Y3PdAl5 (P-62m), (10-10) surface, 12.1 Å film / SOGGA / DOS near EF (about ±0.2 eV) 0.697 states/eV per atom
Pb2Sn3HgTe6 (P-1), Ga substituting for Pb, 1 in 6 / r2SCAN / DOS near EF (about ±0.4 eV) 0.324 states/eV per atom
HfZrTi2O8 (P2) / SevenNet-0 (machine-learned potential) / volume 11 Å³ per atom
HfIrIn (10-10) (P-62m), 22.1 Å film / r²SCAN+SOC / surface energy 2.0 J/m²
Pb2CoTeO6 (C2/m), Ga substituting for Co, 1 in 4 / r2SCAN / substitution energy E_sub -0.5 eV
Ir3In7 (Im-3m) / PBEsol / computed occupied-unoccupied gap 0.000 eV
GeAsSe, P_As in a sheet, 1 in 12 / HISS / valence band maximum below the vacuum level 5.7 eV
TiNiCu2 (P2_1/m) / HSE06 (remark: doubtful: it includes the strain energy of another functional's geometry) / formation energy per atom -0.1 eV atom⁻¹